compound, symmetry, case, method, remark, result, experimental value
PdBa2O3, Immm, "(101) surface plane, terminated by Ba over O, from the bulk band edges", HSE, -, VBM depth below vacuum 2.79 eV, -
PtZr, Pm-3m, "(111) surface plane, terminated by Pt over Zr", r²SCAN, -, WF 3.99 eV, -
bixbyite indium oxide, -, "interstitial Ge (Ge_i) diffusion, q = +2", HSE, this method missed its lab check, activation energy for 3D migration 0.89 eV, -
Mg6Ge2Si, Immm, "(001) surface plane, terminated by a half layer of Mg2Si over Mg2Ge", r²SCAN, -, half the trace of the surface stress tensor (tensile positive) 0.4 N/m, -
molybdenite (molybdenum disulfide), P63/mmc, P_S–Se_S pair, HSE, P_S–Se_S(-1) has its parts in two layers, complex binding energy (isolated defects minus complex) for EF at the VBM 0.03 eV; complex binding energy (isolated defects minus complex) for EF at midgap 0.03 eV; complex binding energy (isolated defects minus complex) for EF at the CBM 0.03 eV; complex binding energy (isolated defects minus complex) for neutral pair from neutral constituents 0.03 eV, -
Cd0.639Pb0.361Se, P63mc, random solid solution, r²SCAN+rVV10, "The cell didn't keep the structure that is given, since its atoms moved up to 1.8 Å from their sites, so its values are those of a distorted form", mean bond length dav(Cd–Se) 2.66 Å; mean bond length dav(Pb–Se) 2.99 Å, -
CuSiO3 (copper metasilicate), Pmma, "neutral V_Cu, Cu-rich", r²SCAN+rVV10, -, formation energy before geometry optimization 4.50 eV; ΔM_tot 1 μB, -
β-silver metavanadate, Cm, "(010) surface plane, terminated by AgVO3 over AgVO3", r²SCAN, -, occupied surface-state energy referenced to the valence band top 0.10 eV; half the trace of the surface stress tensor (tensile positive) 0.2 N/m, -
MgS (magnesium sulfide), F-43m, P_S, r²SCAN with HSE06 band edges, -, donor level (+/0) above Ev 1.15 eV; donor level (+/0) below Ec 3.38 eV; acceptor level (0/-) above Ev 2.15 eV; acceptor level (0/-) below Ec 2.37 eV, -
HgCdS2, Pmn21, "F on S's site, site 2a at 0 0.42 0.12, in the growth that favours it most", r²SCAN+rVV10 with HSE06 band edges, -, defect formation energy with EF halfway between the VBM and CBM 0.60 eV, -
Mg3HgTe4, P-43m, "(100) surface, ending in half a plane of MgHg over 2 Te, from the bulk band edges", HSE, -, VBM depth below vacuum 6.93 eV, -
hexagonal SnFe3, -, "(10-10) surface plane, terminated by Sn over Fe", r²SCAN, -, μ_loc (topmost Fe atoms) 2.88 μB, -
SrSbAs, P21/m, "(100) surface, ending in Sr over Sb", r²SCAN+rVV10, -, half the trace of the surface stress tensor (tensile positive) -0.1 N/m, -
α-quartz silica, P3221, Hf_Si–Cu_i pair, PBE0, the host may rearrange around Hf_Si–Cu_i(-1); the host may rearrange around Cu_i(-1), complex binding energy (isolated defects minus complex) for Hf_Si^{0} + Cu_i^{-} -> (Hf_Si-Cu_i)^{-} 1.01 eV, -
AlZn3Ba4, Pmm2, "(011) surface plane, terminated by 2 Ba over ZnAl and, on the other side, terminated by 2 Ba over 2 Zn", r²SCAN, -, average surface formation energy 0.52 J/m²; half the trace of the mean surface stress tensor (tensile positive) 0.6 N/m, -
Sr2Cr0.5Al0.5TaO6, Fm-3m, random alloy, HSE, "The cell didn't keep the structure that is given, since the atoms of one kind of site moved 0.14 Å together, so its values are those of a distorted form", calculated band gap 4.30 eV, -
Ti2PbO6, C2/m, "N_O, site 4i at 0.35 0 0.89", r²SCAN with HSE06 band edges, -, unpaired-spin count for q = +3 0.00; unpaired-spin count for q = +2 1; unpaired-spin count for q = -1 0.00, -
Ir3SmB2, P6/mmm, "(10-11) surface plane, terminated by a half layer of Ir over B", r²SCAN, -, "shift of the outer Ir atoms toward the vacuum, relative to the slab midplane -0.46 Å", -
Zr2InN, P63/mmc, dilute O solute on N's site, r²SCAN, with a chemical potential of -3.62 eV for the replaced atom, enthalpy of dissolution of the solute from its elemental form -4.65 eV, -
SrAs2O6, P-31m, "H_i, in the growth that favours it most", r²SCAN with HSE06 band edges, -, charge-state +1 formation energy (EF at the VB maximum) -2.15 eV; charge-state 0 formation energy (EF at the VB maximum) 2.57 eV; charge-state -1 formation energy (EF at the VB maximum) 7.02 eV, -
IrSb2, P21/c, "Ge_Sb, site 4e at 0.16 0.64 0.32", DD-RSH-CAM, -, acceptor level (0/-) above Ev 0.00 eV; acceptor level (0/-) below Ec 0.54 eV, -
La4N2Se3, C2/c, electron trapped by its own lattice distortion, r²SCAN+rVV10, no self-trapped carrier was found, polaron self-trapping energy 0.00 eV, -
Ag2HgSiS4, I-42m, "interstitial H, in the growth that favours it most", r²SCAN with HSE06 band edges, further charges may be stable, charge-state +1 formation energy (EF at the VB maximum) 0.25 eV; charge-state -1 formation energy (EF at the VB maximum) 3.22 eV, -
CdS (cadmium sulfide), R3m, "(10-14) surface plane, terminated by Cd over S, from the bulk band edges", r²SCAN+rVV10, -, VBM depth below vacuum 6.55 eV, CdS (phase not stated): ionisation energy 7.26 eV (photothreshold)
2H-silicon carbide, P63mc, V_C, HSE, further charges may be stable, free-to-bound emission linewidth at 300 K (hole capture in charge state +1) 0.45 eV, -
monoclinic gallium oxide, -, Zr_Ga–H_i pair, HSE, -, complex binding energy (isolated defects minus complex) for Fermi level at the host's own trapped hole's level -0.42 eV; complex binding energy (isolated defects minus complex) for EF at midgap -0.42 eV; complex binding energy (isolated defects minus complex) for EF at the CBM 0.34 eV; complex binding energy (isolated defects minus complex) for neutral pair from neutral constituents 0.34 eV, -
SnScAgS4, Imma, "(011) surface plane, terminated by a half layer of Sn over Ag", r²SCAN, -, E_surf 0.56 J/m², -
α-PbO2-type magnesium fluoride, -, Cl_F, r²SCAN with HSE06 band edges, -, unpaired-spin count for q = +2 0.00; unpaired-spin count for q = +1 1; unpaired-spin count for q = 0 0.00, -
GaP, F-43m, "Zr migration by the interstitial mechanism, zinc-blende, charge 0, unpaired electrons: 2", r²SCAN, -, migration barrier for 3D diffusion 1.48 eV, -
B1 zirconium carbide, -, "(111) surface plane, terminated by a half layer of Zr over C", r²SCAN, -, E_surf 3.96 J/m², ZrC (Fm-3m): mean surface energy 0.9 J/m²
MgCu2SiS4, Pmn21, "Li_Mg, in the growth that favours it most", r²SCAN with HSE06 band edges, -, charge-state 0 formation energy (EF at the VB maximum) 0.83 eV; charge-state -1 formation energy (EF at the VB maximum) 1.04 eV, -
NiSrGe3, I4mm, dilute B_Ge, r²SCAN, with a chemical potential of -0.12 eV for the replaced atom, enthalpy of dissolution of the solute from its elemental form 1.71 eV, -